crystal; symmetry; system; functional; surface energy [J/m²]
VCr2; #139; (116)-oriented surface; r2SCAN meta-GGA; 2.9
Co3B; #140; (213)-oriented surface; r2SCAN meta-GGA; 2.5
InZr4N3; #194; (0001)-oriented surface; r2SCAN meta-GGA; 1.9
AlF3; P4/nmm; (201) surface; r2SCAN meta-GGA; 1.3